Calculated properties

When Sr2Ag5In5 in Pmmm is calculated with r²SCAN, the imaginary part of the interband dielectric function at 0.5 eV is 61, the imaginary part of the interband dielectric function at 0.75 eV is 34, the imaginary part of the interband dielectric function at 1 eV is 21, the imaginary part of the interband dielectric function at 1.25 eV is 23, the imaginary part of the interband dielectric function at 1.5 eV is 20 and the imaginary part of the interband dielectric function at 2 eV is 20.

When LaAlGe2 in Cmcm is calculated with r²SCAN, the mean La Bader volume is 23.8 Å^3, the mean Al Bader volume is 9.6 Å^3 and the mean Ge Bader volume is 28.3 Å^3.

When NiGeTeO6 in P-31c is calculated with HSE06, the largest unsigned sphere-projected magnetic moment among nickel sites is 1.77 μB.

We ran r²SCAN on Ti2FeAs in P21/m and found that its Drude plasma frequency is 2.12 eV, its RMS Fermi velocity is 2.08 ×10⁵ m/s, its interconnect figure of merit ρλ is 24.0 ×10⁻¹⁶ Ω m², its plasma frequency along the direction where it is lowest is 2.03 eV, its maximum plasma energy ħω_p is 2.28 eV and its ρ × λ (best axis) is 19.9 ×10⁻¹⁶ Ω m².

We ran r²SCAN on ordered Ta0.5Nb0.5Al in P4/mmm and found that its C_abs/V of a small sphere in water (400–700 nm) is 18 μm²/μm³ and its C_abs/V of a small sphere in water (700–1350 nm) is 4.5 μm²/μm³.

We ran r²SCAN on LaPdAl2 in Cmcm and found that its NN Pd–Al separation is 2.54 Å and its NN La–Pd separation is 3.10 Å.

When Cs2Pd2RhS4 in Fmmm is calculated with r²SCAN+rVV10, the net magnetic moment μ is 0.1 μB per atom.

We ran HSE06 on Pb2EuAl3O8 in Pn-3m and found that its calculated energy gap is 2.7 eV.

We ran r²SCAN on CrCo2Pd6 in Fmmm and found that its PDOS(E_F) of chromium 3d orbitals per eV per atom of Cr is 1.17, its PDOS(E_F) of cobalt 3d orbitals per eV per atom of Co is 0.75 and its PDOS(E_F) of palladium 4d orbitals per eV per atom of Pd is 0.40.

We ran HSE06 on Tb3O2(SeO3)2Cl in Pnma (remark: 4f levels left out) and found that its calculated energy gap is 5.6 eV.

We ran r²SCAN on ordered Ba0.05Ca0.95 in P4/mmm and found that its Drude plasma frequency is 2.76 eV, its RMS Fermi velocity is 3.11 ×10⁵ m/s, its interconnect figure of merit ρλ is 22.0 ×10⁻¹⁶ Ω m², its plasma frequency along the direction where it is lowest is 2.22 eV, its maximum plasma energy ħω_p is 3.00 eV and its ρ × λ (best axis) is 19.2 ×10⁻¹⁶ Ω m².

When (O2)SnF5 in C2 is calculated with r²SCAN+rVV10, the size of the spin moment per oxygen atom with spin-orbit interaction included is 0.29 μB and the net spin moment with SOC is 1.00 μB per formula unit.

When AgVO(AsO4) in C2/c is calculated with r²SCAN+U, the electron density-of-states effective mass is 4.8 m_0, the effective DOS N_c (T = 300 K) is 2.6e+20 cm⁻³, the energy offset of the next same-spin conduction band is 0.00 eV, the m_h is 4.9 m_0, the hole density-of-states effective mass is 6.2 m_0 and the effective density of states in the valence band at 300 K is 3.8e+20 cm⁻³.

When Cr3GaC in Pm-3m is calculated with r²SCAN, the calculated energy gap is 0.0 eV.

When Zr2Au in I4/mmm is calculated with r²SCAN, the λ at the reflectance dip is 520 nm and the dip reflectance is 55 %.

We ran r²SCAN on CaFeAl3 in Pm-3m and found that its ΔH_f is -0.2 eV per atom.